Within CCSD(T)//PBE0-D3(BJ), the gas-phase reaction MoO2Br2 → MoOBr2 + O (remark: not checked against measurements) is found to have a bond dissociation enthalpy at 298 K of 587.4 kJ/mol.

the gas-phase reaction SeMeEt → SeMe + Et was studied in ωB97M(2)//PBE0-D3(BJ), where its bond dissociation enthalpy at 298 K equals 262.3 kJ/mol.